{"compound": "SnHgCu2TeS3 (20-1) surface", "space_group": "Cm", "method": "DFT (r2SCAN)", "surface energy per unit area [J/m²]": 0.36}